DFT results

1. amorphous ternary oxide containing gallium and zinc in a mole ratio of 1 to 2, O atom (neighbours Ga at 1.93 Å (which has 3 O), Zn at 1.94 Å (4 O), Zn at 1.99 Å (4 O), Zn at 2.04 Å (3 O); 2.41 Å from the defect) at an O vacancy holding two H (charge 0; as two H on metals; the missing O was bonded to 1 Ga and 3 Zn; nearest metals Ga at 1.7 Å, Zn at 2.2 Å, Zn at 2.4 Å, Zn at 2.5 Å and Zn at 3.3 Å): r²SCAN (remark: not checked against measurements; a learned potential made the glass; includes a lasting rearrangement of the glass; with the core hole its sign may differ) ΔE_B(O 1s, initial state) with respect to the pristine-film O average 0.34 eV, O 1s binding energy shift in the initial-state approximation, relative to the same atom without the defect 0.55 eV
2. surface reaction HfH(NH2)Cl_ads → HfH(NH2)_ads + Cl_ads on HfN(100), Hf/N termination: optB88-vdW//rev-vdW-DF2 (remark: this method puts whole depositions too far uphill) reaction energy E_rxn, non-interacting separate adsorbates 0.34 eV
3. Zn_Al defect near the interface between amorphous Al2O3 and the amorphous InGaZnO4 beneath it, 5.0 Å into the amorphous Al2O3 from interface 1, at a site bonded to 5 O, Fermi level at the VBM of amorphous InGaZnO4, against hcp Zn and fcc Al: r²SCAN (remark: one site in one model; not converged with the cell's size; not checked against measurements) defect formation energy in charge state -1 6.92 eV
4. trigonal FOY, argon interstitial: HSE06 nearest-neighbor Ar-O distance (charge state +1) 2.31 angstrom, nearest-neighbor Ar-F distance (charge state -2) 2.45 angstrom
5. C at the Σ3(111)[1-10] coherent twin boundary in fcc Ir, interstitial solute, N/A = 3.12 nm⁻²: r²SCAN + Landauer transport (remark: this method missed its lab check on pure metals' clean boundaries; the solute hardly binds there; the solute's site lies off the boundary plane; may not be converged) segregation-induced change in GB specific resistance 0.0947 fΩ m², AR 0.193 fΩ m², average probability of electron reflection 26.7 %, Landauer conductance per unit cross-sectional area 1.388 ×10¹⁵ S/m²
6. hydroxylated wz-ZnO(0001) (5.6 μ-OH nm⁻²), surface Zn atom (bonded to 3 O, and to N of the adsorbate; 1.2 Å below the adsorbate-free surface's top heavy atom) beside the adsorbed product of the step O-H* + SnMe(NMe2)3 → O-SnMe(NMe2)2* + HNMe2, areal coverage of 0.92 per square nanometer: r²SCAN ΔSCF on r²SCAN+rVV10 geometries (remark: its lab check passed, but had no case like this; the slab has an unscreened polarization field; the slab's own field lowers the top's lines by roughly 0.2 eV against the substrate's; its calibration, in a metal, may not carry over; the product may have lower forms) E_B(Zn 2p3/2) (adsorbate-free surface E_vac = 0, calibrated to one experimental line) 1024.16 eV
7. unsupported (101) nanosheet comprising 3 cationic layers of t-HfO2 (P42/nmc), indices in the a, b, c = 3.6, 3.6, 5.2 Å setting, adsorbate-free: one-shot HSE06 on r²SCAN+rVV10 orbitals and geometries (remark: not checked against measurements; it may have no barrier to the lower form; only metastable) surface formation energy (mean of both faces) 1.19 J/m², ΔE vs. bulk monoclinic (P21/c) 710.1 meV per cation
8. amorphous Ga2O3, Ga atom (bonded to 4 O; 3.45 Å from the defect) at an O vacancy with one H 3.0 Å away (charge -1; as H on metal; the missing O was bonded to 3 Ga; the metals nearest to the vacant site are Ga at 1.5 Å, Ga at 1.8 Å, Ga at 2.3 Å, Ga at 3.2 Å and Ga at 3.5 Å): r²SCAN (remark: such values missed their lab check; a learned potential made the glass; metals trap two of the electrons) ⁷¹Ga quadrupolar coupling constant C_Q -23.6 MHz, EFG asymmetry parameter η 0.46
9. AlN with dual cation substitution by Mg (8.33%) and Hf (8.33%) in the layered-hexagonal (h-BN-type) phase, layers held planar, in-plane lattice fixed to that of wurtzite (0001) at +3% biaxial strain, one Al40Mg4Hf4N48 special quasirandom structure: HSE06 on r²SCAN+rVV10 geometries (remark: this method missed its lab check) calculated energy band gap (counting any defect levels) 3.20 eV
10. ferroelectric LiO3Ta, barium substitutional on lithium: DD-RSH-CAM (remark: this method missed its lab check) (1+/0) level relative to the valence band maximum 5.91 eV, (1+/0) level's depth below the conduction band minimum 0.63 eV
11. Si2H6 on F-covered, Si-terminated TiSi2(111) (C54 phase, F coverage 15.4 nm⁻²), 1.36 nm² surface supercell: rev-vdW-DF2 (remark: this method missed its lab check on clean surfaces; the surface itself rearranges; the layer rearranges into a lower form than its reference; it may split as it lands; the layer has a lower arrangement that the search missed; may include a further rebuilding of the surface) adsorption energy ΔE_ads (exothermic negative) -0.31 eV
12. a-InGaZnO (In:Ga:Zn = 2:1:2), O atom (bonded to 2 In and 1 Ga at 1.86 to 2.17 Å), pristine, quenched model 5: r²SCAN with semicore states (remark: such values missed their lab check; a learned potential made the glass) ¹⁷O NMR quadrupolar coupling parameter C_Q 5.28 MHz
13. hydroxylated α-Al2O3(0001), with 15.3 bridging OH per nm², band of the Al-O stretch of OH bonded to two Al (3 modes per cell) at the reacting site after the step O-SiMe3* + Al2Me6 → O-Al2Me5* + SiMe4 (earlier: SiMe3(NMe2) binds at O-H and loses NMe2 as HNMe2), 1.4 nm² cell: r²SCAN+rVV10 (remark: not checked against measurements; the product may have lower forms; less sure, as it couples to atoms that were held) IR intensity per cell from the dynamic dipole normal to the surface 61 km/mol
14. hydroxylated (111) surface of bixbyite-type In2O3 with a bridging OH coverage of 3.4 nm⁻², Br atom (bonded to In of the surface; accepting an H bond from O) of reacted HBr (split into Br (on In) and H (on O)), areal coverage of 0.56 per square nanometer: r²SCAN+rVV10 (remark: other products may be lower) adsorbate–surface Br–In bond length 2.65 angstrom, d(H···A) of the H-bond accepted from O 2.52 angstrom, z coordinate relative to the highest non-hydrogen atom of the slab without adsorbate 0.9 angstrom
15. monoclinic O2Zr, complex formed by a lanthanum substitutional on zirconium and a lanthanum substitutional on zirconium, charge -1, spin 1/2, about C1 symmetry, nucleus: Zr with 7 O at 2.05 to 2.27 Å, 2.18 Å from the atom with the most spin: DD-PBE0 on HSE06 geometries (remark: this charge is never the stable one; the isotropic part is numerically unsure by about 3 MHz; the isotropic part lacks core polarization) isotropic hyperfine parameter a for zirconium-91 9.88 MHz
16. CSi (#186), Nb substituting for Si at the C-core basal-plane 90° Shockley partial, 4H polytype, Burgers vector 1/3⟨1-100⟩, line along ⟨11-20⟩, glide plane (0001), core structure: glide set, with the double-period reconstruction, one defect per 12.3 Å of line: HSE06 on r²SCAN geometries (remark: not checked against measurements) lowest-formation-energy charge state in the dislocation core, E_F at midgap -1 e, lowest-formation-energy charge state in the bulk crystal, E_F at midgap 1 e, (+1/-1) transition level above the bulk valence band maximum for the defect at the dislocation core 1.47 eV, bulk defect level (+1/0) above E_v 2.09 eV, bulk defect level (0/-1) above E_v 2.82 eV
17. rutile SnO2 (P42/mnm), Ga on Sn's site next to interstitial H, charge +1, spin 1/2, about C1 symmetry, nucleus: Sn with 6 O at 2.02 to 2.18 Å, 2.18 Å from the atom with the most spin: PBEsol on HSE06 geometries (remark: the isotropic part lacks core polarization) ¹¹⁹Sn isotropic hyperfine parameter 142 MHz, A_dip(¹¹⁹Sn) (A∥ = A_iso + 2A_dip) 3.65 MHz
18. decomposition of IrCl(CO)3* to IrCl(CO)2* + CO* on CH3CH(CH2)CH3-covered Al/Ir-terminated IrAl(110) at 2.0 CH3CH(CH2)CH3/nm², 1.02 nm² surface supercell: optB88-vdW//rev-vdW-DF2 (remark: the same calculation in rev-vdW-DF2 missed its lab check on clean surfaces' barriers; further bonds break past the saddle) apparent activation energy relative to the gas-phase reactant -3.11 eV
19. the reaction Mo(PhMe)2* → Mo(PhMe)* + PhMe* on Mo(110) precovered with 1.1 PhMe per nm², 1.75 nm² cell: harmonic transition-state theory on optB88-vdW//rev-vdW-DF2 (remark: the same calculation in rev-vdW-DF2 missed its lab check on clean surfaces' barriers; the barrier may be far too high, as the path may not begin at the reactant's lowest pose; the path may rise further; only an estimate, as no saddle converged; may be too fast, as any rise to the separated fragments isn't counted) log10 k_f(200 °C) in s⁻¹ 1.9, log10 k_f(300 °C) in s⁻¹ 3.8, log10 k_f(400 °C) in s⁻¹ 5.1
20. Y- and P-codoped o-HfO2 (Pca2₁), Y at 6.25% and P at 6.25% of the cation sublattice, fully relaxed (zero stress), one Hf28Y2P2O64 SQS realization, single ferroelectric domain, Voigt axes 1 ∥ long lattice vector and 3 ∥ P counted from fluorite: PBEsol (remark: not checked against measurements) e33 -1.79 C m⁻², e31 -0.98 C m⁻², e32 -1.84 C m⁻², e15 0.06 C m⁻², e24 0.32 C m⁻²
21. cubic O3Y2 (#206), silicon substitutional on yttrium, charge 0, spin 1/2, on the Y site with 6 O at a mean 2.28 Å, about C1 symmetry, nucleus: O with 4 Y at 2.21 to 2.31 Å, 2.31 Å from the atom with the most spin: DD-PBE0 on HSE06 geometries (remark: this charge is never the stable one) isotropic hyperfine parameter a for ¹⁷O -11.0 MHz, electron–nuclear dipolar coupling constant T for ¹⁷O (A∥ = A_iso + 2T) -1.86 MHz, ¹⁷O quadrupole coupling constant -0.90 MHz, spin density integrated over the atom's Voronoi cell 0.041 electrons
22. bare GaAs(110), C atom (in C6H18N3Ti; bonded to 3 H and N; one of 6 alike) of the adsorbed product of the step Ti(NMe2)4 → Ti(NMe2)3* + NMe2*, coverage 0.74 per nm²: r²SCAN ΔSCF on r²SCAN+rVV10 geometries (remark: not checked against measurements; the product may have lower forms) C 1s core-level shift vs. C bonded to 3 H and N in gas-phase Ti(NMe2)4, averaged over 8 such atoms 0.00 eV, initial-state part of the C 1s shift (relative to C bonded to 3 H and N in gaseous Ti(NMe2)4, a mean over 8 such atoms) 1.57 eV, final-state (screening) part of the C 1s shift (relative to C bonded to 3 H and N in gaseous Ti(NMe2)4, a mean over 8 such atoms) -1.57 eV
23. reaction cod* → cyclo[CCH2CH2CHCHCH2CH2CH]* + H* on Al/Cu-terminated θ-CuAl2(101), cod: 1,5-cyclooctadiene: harmonic transition-state theory on optB88-vdW//rev-vdW-DF2 (remark: the same calculation in rev-vdW-DF2 missed its lab check on barriers) log10 k_f(200 °C) in s⁻¹ 1.2, log10 k_f(300 °C) in s⁻¹ 3.0, log10 k_f(400 °C) in s⁻¹ 4.3, log10 of the site-normalized backward rate constant in s⁻¹ at unit coverages, 300 °C 2.4, log10 of the reactive sticking coefficient at 300 °C -7.0
24. gas-phase ligand exchange Pt(CH3)3Cp + AlCl3 → Pt(CH3)2CpCl + Al(CH3)Cl2: transition-state theory with Eckart tunneling on r²SCAN-D4//ωB97X-D3(BJ) (remark: not checked against measurements; a lower saddle may exist) log10 rate constant (cm3 molecule-1 s-1, 100 °C, high-P limit) -25.9, log10 rate constant (cm3 molecule-1 s-1, 200 °C, high-P limit) -23.8, log10 rate constant (cm3 molecule-1 s-1, 300 °C, high-P limit) -22.3, log10 rate constant (cm3 molecule-1 s-1, 400 °C, high-P limit) -21.3